| Crystal | Symmetry | Case | Method | Shortest Ar-Ti distance [Å] | Shortest Ar-Al distance [Å] | Distance of Ar from the nearest ideal Al site (a vacated one) [Å] |
|---|---|---|---|---|---|---|
| Ti2AlC | P63/mmc | Ar migration by the interstitial mechanism, on the way Ar takes a site of Al and pushes that atom out, at the highest saddle for diffusion within the (001) plane, Ar next to 2 Ti and 3 Al, host Al displaced off the lattice sites | r2SCAN meta-GGA | 2.51 | 2.87 | 0.89 |